Simulation summary

hydroxylated (-111) surface of monoclinic ZrO<sub>2</sub> with 4.5 bridging OH groups per nm², surface Zr atom (bonded to 6 O, and to 2 O of the adsorbate; 1.1 Å below the adsorbate-free surface's top heavy atom) beside reacted acetylacetone (enol) (split into C5H7O2 (on Zr) and H (on O)), adsorbed at a surface density of 0.75 × 10¹⁴ per cm² by HSE06 ΔSCF on r²SCAN+rVV10 geometries (remark: its lab check passed, but had no case like this; other products may be lower; less sure for a transition metal in a compound) => ΔBE(Zr 3d5/2) vs. the substrate peak 0.50 eV